DFT results

- charge-compensated Ga-doped tetragonal Hf₀.₅Zr₀.₅O₂ (P42/nmc) with Ga on 6.25% of cation sites and vacancies on 1.56% of O sites, Hf₁₅Zr₁₅Ga₂O₆₃ SQS supercell, one configuration, matched to the polar phase's (111) plane at 0% biaxial strain, own lowest-energy orientation: LDA (remark: the same calculation in r2SCAN+rVV10 missed its lab check; the tetragonal cell is distorted, and is tetragonal only on average) ΔE vs. polar Pca21 film 2.8 meV per formula unit
- monoclinic (P21/c) ZrO2 with Sr on 3.12% of the cation sites and compensating vacancies on 1.56% of the O sites, clamped to the polar phase's (001) plane at -3% biaxial strain, in its own lowest orientation, one quasi-random Zr31SrO63 cell: r2SCAN+rVV10 (remark: not checked against measurements) ΔE vs. polar Pca21 film -13.1 meV per formula unit
- HfO₂ with the monoclinic P21/c structure and 6.25% cationic substitution by Ti, Hf₃₀Ti₂O₆₄ SQS supercell, one configuration, matched to the polar phase's (111) plane at +1% biaxial strain, own lowest-energy orientation: r2SCAN (remark: not checked against measurements; the monoclinic phase is strongly distorted) ΔE vs. polar Pca21 film 16.2 meV per formula unit
- polar orthorhombic (Pca21) HfO₂, on a (001) polar-phase template at +1% epitaxial strain, each phase in its own minimum-energy orientation: RPA@r2SCAN on r2SCAN+rVV10 geometries (remark: not checked against measurements) ΔE vs. polar Pca21 film -4.7 meV per formula unit